zinc-blende GaAs (F-43m), O_As–Si_Ga pair, charge 0, atom: O with 1 Si at 1.62 Å and 1 Ga at 1.97 Å, part of the defect
functional: DFT (r2SCAN)
net Bader charge on O in the ground state: -1.48 e

a-InZnO (In:Zn = 1:1), In atom (neighbours O at 2.10, 2.18, 2.18, 2.19, 2.27 and 2.42 Å; nearest metal In at 3.23 Å; 3.53 Å from the defect) at an O vacancy (charge +2; the missing O was bonded to 3 In and 1 Zn; nearest metals In at 2.1 Å, Zn at 2.5 Å, In at 2.6 Å, In at 2.6 Å and In at 3.5 Å)
functional: LAK ΔSCF on r2SCAN geometries
remark: not checked against measurements; a learned potential made the glass; includes a lasting rearrangement of the glass; without the cell's charged background, about 0.2 eV higher per unit of positive charge
XPS chemical shift ΔE_b of the In 3d level relative to its mean in the defect-free film: -0.26 eV

Si(OSiH3)2(OH)–OSiH3 + H2O (aqueous Si–O cleavage, SiO2 cluster model), model with 3 extra explicit waters, reacting associatively in pure water
functional: ωB97M-V/SMD//B3LYP-D4
remark: this method missed its lab check
Gibbs free energy of association of the separated reactants into the reactant complex at 25 °C: 18.1 kJ/mol
first transition-state free energy referenced to the reactants at infinite separation (silicon–oxygen bond formation, 25 °C): 52.7 kJ/mol
free-energy difference at 25 °C (first intermediate, an adduct, minus separated reactants): 51.6 kJ/mol
free energy of intermediate 2 (an adduct) with respect to the isolated reactants at 25 °C: 82.1 kJ/mol
ΔG(INT3, adduct) vs. separated reactants at 25 °C: 69.1 kJ/mol
ΔG(TS4) vs. separated reactants (Si–O cleavage, 25 °C): 74.7 kJ/mol

interstitial O2 molecule in a-InZnO with In:Zn = 1:5, at a site beside a void where it rests at charge 0 as a triplet O2 molecule, with O bonded to In at 2.62 Å, and O bonded to Zn at 2.44 Å
functional: hybrid DFT (HSE06)
remark: a learned potential made the glass; not checked against measurements, and a related check on crystals missed; one site in one model; includes a lasting rearrangement of the glass
effective Hubbard correlation energy U of the defect: 1.01 eV

α-cristobalite SiO2(101) with a single-silanol density of 4.9 nm⁻², band of the O-H stretch of hydrogen-bonded OH bonded to Hf and Si (one mode per cell) at the reacting site before the step O-HfCl3* + N2H4 → O-HfCl2(NHNH2)* + HCl (earlier: HfCl4 binds at O-H and loses Cl as HCl), lateral cell size 1.6 nm²
functional: r2SCAN+rVV10
remark: such values missed their lab check in r2SCAN+rVV10
vibrational frequency in the harmonic approximation: 3537 cm⁻¹
harmonic vibrational frequency upon H-to-D isotopic substitution: 2576 cm⁻¹

ZrO2 (amorphous), one Ar atom
functional: r2SCAN on r2SCAN+rVV10 geometries
remark: not checked against measurements; a learned potential made the glass
E_sol (most stable site, vs. free gas, < 0 if bound, median of 5 cells): 1.60 eV

beta-Si3N4 (P63/m), point defect Sb_N, charge +1, spin 1/2, on the N site with 3 Si at a mean 1.74 Å, about Cs symmetry, nucleus: Si with 4 N at 1.72 to 1.74 Å, 4.17 Å from the atom with the most spin, mean of 2 alike
functional: hybrid DFT (HSE06)
remark: this charge is never the stable one
∫(ρ↑ − ρ↓) dV over the atom's Voronoi cell: 0.005 electrons
atomic s spin population ρ_s (PAW sphere): 0.001 electrons
p contribution to the site's PAW-sphere spin magnetisation: 0.002 electrons
atomic d spin population ρ_d (PAW sphere): 0.001 electrons

ligand exchange between [GeF5(OH)]²⁻ and HF in water (yielding [GeF6]²⁻ + H2O)
functional: ωB97M-V/SMD//B3LYP-D4 with no outer waters
remark: not checked against measurements, and ωB97M-V/SMD's mean absolute error on binding constants is 8.1 log units
base-10 logarithm of the equilibrium constant at 25 °C: 8.4
ΔG° of reaction at 25 °C: -48.0 kJ/mol